{"formula": "orthorhombic Cd2 S2 Se3 Zn3", "sg": "Imm2", "xc": "PBEsol", "hole mass (harmonic mean over directions) [m_e]": 0.255, "shear modulus (Hill average) [GPa]": 22.98, "Young's modulus (Hill average) [GPa]": 61.55, "Poisson's ratio (Hill average)": 0.339, "longitudinal speed of sound in a polycrystal [km/s]": 4.272}